{"compound": "amorphous SiO2 surface bearing 4.1 OH groups per nm²", "system": "reaction O-H* + O-BCl2* → (O)2BCl* + HCl (later ligand exchange; following O-H* + BCl3 → O-BCl2* + HCl; the grafted B is bonded to one O and one OH of the surface), 1.45 nm² supercell", "method": "RPBE//r2SCAN+rVV10", "remark": "not checked against measurements; one patch of a glass that a learned potential made", "energy of reaction to the separated products [eV]": -0.55, "reaction energy to the adsorbed products, before desorption [eV]": -0.44, "energy required to desorb the gaseous product [eV]": -0.10}
{"compound": "AlHCl2(ads) → AlCl2(ads) + H(ads) on the Ir(111) surface", "method": "RPBE//rev-vdW-DF2", "remark": "this method puts whole depositions too far uphill; a bond is so stretched that an adsorbate may be little more than its pieces", "energy of reaction with all species adsorbed separately [eV]": 0.09}
{"compound": "hydroxylated monoclinic HfO2(001), with 7.6 bridging OH per nm²", "system": "reaction O-H* + (O)2Hf(NMe2)2* → (O)3Hf(NMe2)* + HNMe2 (later ligand exchange; following O-H* + Hf(NMe2)4 → O-Hf(NMe2)3* + HNMe2 and then O-H* + O-Hf(NMe2)3* → (O)2Hf(NMe2)2* + HNMe2; the grafted Hf is bonded to three O of the surface), 1.06 nm² cell", "method": "rev-vdW-DF2//r2SCAN+rVV10", "remark": "not checked against measurements; may be largely strain", "energy of reaction to the separated products [eV]": 0.54, "reaction energy to the adsorbed products, before desorption [eV]": -0.53, "energy required to desorb the gaseous product [eV]": 1.07}
{"compound": "the reaction cod* + O* → cyclo[CCH2CH2CHCHCH2CH2CH]* + OH* on Ru(0001)", "system": "cod: 1,5-cyclooctadiene", "method": "r2SCAN+rVV10//rev-vdW-DF2", "remark": "not checked against measurements", "energy of reaction with all species adsorbed separately [eV]": 0.33}
{"compound": "hydroxylated α-Al2O3(0001), with 15.3 bridging OH per nm²", "system": "reaction O-H* + (O)2AlMe* → (O)3Al* + CH4 (later ligand exchange; following O-H* + AlMe3 → O-AlMe2* + CH4 and then O-H* + O-AlMe2* → (O)2AlMe* + CH4; the grafted Al is bonded to one Al, two O and one OH of the surface), 1.37 nm² cell", "method": "rev-vdW-DF2//r2SCAN+rVV10", "remark": "not checked against measurements", "energy of reaction to the separated products [eV]": 1.69, "reaction energy including product desorption, at the best site found [eV]": 1.36}
{"compound": "C2H4* → 2 CH2* on Al-terminated Al3Ti(110)", "method": "rev-vdW-DF2", "remark": "not checked against measurements", "energy of reaction with all species adsorbed separately [eV]": -0.24}
{"compound": "reaction Ru(chd)(CO)* → Ru(chd)* + CO* on Ru/Si-terminated CsCl-type RuSi(110)", "system": "chd: 1,3-cyclohexadiene", "method": "r2SCAN+rVV10//rev-vdW-DF2", "remark": "this method puts whole depositions too far uphill", "energy of reaction with all species adsorbed separately [eV]": 0.17}
{"compound": "breakup of surface-bound CH3CH2CH2C into an adsorbed CH3CH2CHC fragment and one hydrogen adatom on the scandium/silicon-terminated (010) face of ScSi (c the shortest axis, b the longest)", "method": "optB88-vdW//rev-vdW-DF2", "remark": "not checked against measurements; the program warned about an electronic state", "energy of reaction with all species adsorbed separately [eV]": -0.07}
{"compound": "N2H4(ads) → NH2NH(ads) + H(ads) on the Cu(111) surface", "method": "r2SCAN+rVV10//rev-vdW-DF2", "remark": "not checked against measurements", "energy of reaction with all species adsorbed separately [eV]": -0.19}
{"compound": "reaction Rh(acac)* → Rh* + acac* on Rh(111)", "system": "acac: acetylacetonate", "method": "optB88-vdW//rev-vdW-DF2", "remark": "this method puts whole depositions too far uphill", "energy of reaction with all species adsorbed separately [eV]": 0.23}
{"compound": "reaction Ru(acac)2* → Ru(acac)* + acac* on Al-terminated RuAl(100)", "system": "acac: acetylacetonate", "method": "rev-vdW-DF2", "remark": "this method puts whole depositions too far uphill", "energy of reaction with all species adsorbed separately [eV]": 0.44}
{"compound": "non-crystalline SiCN hydrogenated to 39 at.% H (cell formula Si36N22C28H54)", "system": "reaction Si-N + HCl → Si-Cl + H-N of one molecule with one Si-N bond, one representative 1.77 Å bond, attacked Si coordinated by 3 N and 1 C, leaving N by 3 Si at 118° and 122° to that bond", "method": "PBE0-D3(BJ) on r2SCAN+rVV10 geometries", "remark": "the same calculation in r2SCAN+rVV10 missed its lab check on reaction energies; the glass is a bond-switching model", "Δ_rE relative to the infinitely separated molecule and glass, negative if exoergic [eV]": -0.86}
{"compound": "step NH3* + Cl* → NH2* + HCl* on the Al-terminated (001) facet of the θ phase of CuAl2", "method": "optB88-vdW//rev-vdW-DF2", "remark": "not checked against measurements", "energy of reaction with all species adsorbed separately [eV]": 1.09}
{"compound": "MoOBr(ads) → MoBr(ads) + O(ads) on the Mo(321) surface", "method": "RPBE//rev-vdW-DF2", "remark": "this method puts whole depositions too far uphill", "energy of reaction with all species adsorbed separately [eV]": -0.19}
{"compound": "Si2H6* → 2 SiH3* on the Si-terminated (112) surface of tetragonal WSi2", "method": "r2SCAN+rVV10//rev-vdW-DF2", "remark": "not checked against measurements", "energy of reaction with all species adsorbed separately [eV]": -1.55}
{"compound": "reaction SiCH3* + H* → CH4* + Si* on Si-terminated tetragonal MoSi2(112) precovered with 14.5 O per nm²", "system": "supercell area of 1.24 nm²", "method": "optB88-vdW//rev-vdW-DF2", "remark": "not checked against measurements; the surface itself rearranges; the layer rearranges into a higher form than its reference, and a lower one may exist; the layer has a lower arrangement that the search missed; may include a further rebuilding of the surface; the products may have a lower form, or attract", "energy of reaction with all species adsorbed separately [eV]": 1.10}
{"compound": "the reaction AlCpCl2* → AlCpCl* + Cl* on Al/Co-terminated CoAl(110)", "method": "optB88-vdW//rev-vdW-DF2", "remark": "this method puts whole depositions too far uphill", "energy of reaction with all species adsorbed separately [eV]": -0.09}
{"compound": "bare NiSi(010) surface, indexed in Pnma with b as the shortest axis", "system": "reaction HfCl4 → HfCl3* + Cl* (with further changes of bonds), surface cell area 1.13 nm²", "method": "RPBE//r2SCAN+rVV10", "remark": "not checked against measurements; other bonds change too; the product is barely a minimum; the slab has a lower form", "final-state energy with products adsorbed, relative to reactants at infinite separation [eV]": 0.10}
{"compound": "CH2C(CH2)O(ads) → CH2C(CH)O(ads) + H(ads) on the Pt(111) surface", "method": "optB88-vdW//rev-vdW-DF2", "remark": "not checked against measurements", "energy of reaction with all species adsorbed separately [eV]": 0.41}
{"compound": "elementary step CH3CH2CH2* → CH3CH2CH* + H* at the N/Ti-terminated (100) surface of TiN", "method": "rev-vdW-DF2", "remark": "not checked against measurements", "energy of reaction with all species adsorbed separately [eV]": 1.31}
{"compound": "the reaction MoO2(HCl)(NH2)Cl* → MoO2(NH2)Cl* + HCl* on Mo/N-terminated β-Mo2N(001)", "method": "r2SCAN+rVV10//rev-vdW-DF2", "remark": "this method puts whole depositions too far uphill", "energy of reaction with all species adsorbed separately [eV]": -0.12}
{"compound": "Cu2O(100) with bridging OH at an areal density of 5.6/nm², standing in for copper's native oxide", "system": "reaction O-H* + HfCl4 → O-HfCl3* + HCl at a full inhibitor layer of 3-hexyne (bound by hexyne + H* → C6H11*; 2.8 per nm²), less one molecule per cell,, surface cell area 1.43 nm²", "method": "rev-vdW-DF2//r2SCAN+rVV10", "remark": "not checked against measurements; other bonds change too", "final-state energy with products adsorbed, relative to reactants at infinite separation [eV]": -0.99, "ΔE_rxn (separated reactants → separated products) [eV]": -0.86}
{"compound": "the reaction Co(acac)* → Co* + acac* on Co(0001)", "system": "acac: acetylacetonate", "method": "optB88-vdW//rev-vdW-DF2", "remark": "this method puts whole depositions too far uphill", "energy of reaction with all species adsorbed separately [eV]": 0.08}
{"compound": "surface step SiCH3* + H* → CH4* + Si* over Co/Si-terminated CoSi(100)", "method": "optB88-vdW//rev-vdW-DF2", "remark": "not checked against measurements", "energy of reaction with all species adsorbed separately [eV]": -0.02}
{"compound": "the reaction NbH3(Cp)* → NbH3* + (Cp)* on Si-terminated NbSi2(10-12)", "method": "RPBE//rev-vdW-DF2", "remark": "this method puts whole depositions too far uphill; the surface itself rearranges", "energy of reaction with all species adsorbed separately [eV]": 1.72}
{"compound": "scission of CH3C(CH)OH* into CH3C(CH)O* and H* on Si-terminated MnP-type RhSi(011) (cell axes ordered b < a < c)", "method": "r2SCAN+rVV10//rev-vdW-DF2", "remark": "not checked against measurements", "energy of reaction with all species adsorbed separately [eV]": -0.97}
{"compound": "H-covered diamond(111)", "system": "reaction H* + H* → H2(g) (recombinative desorption) at two neighbouring top atoms (C-H and C-H), cell area 0.88 nm²", "method": "RPBE//r2SCAN+rVV10", "remark": "not checked against measurements; a structure isn't fully relaxed", "reaction energy (to the adsorbed products, before desorption) [eV]": 3.90, "ΔE_des (gaseous product) [eV]": -0.04}
{"compound": "amorphous Si3N4 surface with 4.3 NH2 nm⁻² and 4.3 NH nm⁻²", "system": "reaction N-H* + Ru(PhEt)(Et-chd) → N-Ru(PhEt)(Et-chd·H)* (Ru(PhEt)(Et-chd) = (1-ethyl-1,4-cyclohexadiene)(ethylbenzene)ruthenium), surface cell area 1.16 nm²", "method": "HSE06-D3(BJ)//r2SCAN+rVV10", "remark": "not checked against measurements; its edge-sharing tetrahedra may be unusually reactive; one patch of a glass that a learned potential made; the path runs on past a lower product; the slab has a lower form", "final-state energy with products adsorbed, relative to reactants at infinite separation [eV]": 0.69}
{"compound": "elementary step CH3NC(CH3)NCH* → CH3NC(CH3)NC* + H* at the Al/Ni-terminated (110) surface of NiAl", "method": "optB88-vdW//rev-vdW-DF2", "remark": "not checked against measurements", "energy of reaction with all species adsorbed separately [eV]": 0.21}
{"compound": "the reaction PH* → H* + P* on Ni-terminated δ-Ni2Si(100) (axes b < a < c)", "method": "r2SCAN+rVV10//rev-vdW-DF2", "remark": "not checked against measurements; the surface itself rearranges", "energy of reaction with all species adsorbed separately [eV]": -0.34}
{"compound": "the reaction Ni(Cp)* → Ni(cyclo[CCHCHCHCH])* + H* on Si-terminated NiSi2(111)", "method": "rev-vdW-DF2", "remark": "this method puts whole depositions too far uphill", "energy of reaction with all species adsorbed separately [eV]": 0.12}
{"compound": "Si(100)-(2×1), with one H on each dimer atom", "system": "etch step (*Si)2(*SiH)SiH + H(g) → (*Si)2SiH2 + *SiH• (H• breaking the Si-Si dimer bond), 1.18 nm² cell", "method": "rev-vdW-DF2//r2SCAN+rVV10", "remark": "not checked against measurements", "energy of the product relative to the separated reactants [eV]": -1.36}